| Compound | Space group | Case | Theory | Remark | Result |
|---|---|---|---|---|---|
| B5PAs3Sb | R3m, No. 160 | neutral point defect Va_{B} (next to 1 As and 3 Sb), 40-atom cell, from the pure elements | revTPSS | doubtful: it includes the strain energy of another functional's geometry | formation energy E_f -0.10 eV |
| MoIr | P4/mmm | - | HISS+SOC | - | density of states within about 0.2 eV of the Fermi energy 0.354 states/eV per atom; mean magnitude of the group velocity on the Fermi surface 9.550 10⁵ m/s |
| CuZn3Ga(100) | Cmcm, No. 63 | 6.4 Å film | r2SCAN | - | calculated E_gap 0.00 eV |
| ZnIn5Te8 | C2, No. 5 | neutral point defect Va_{Te} (site 2 of 4), 28-atom cell, from the pure elements | LDA | doubtful: it includes the strain energy of another functional's geometry | formation energy E_f 1.05 eV |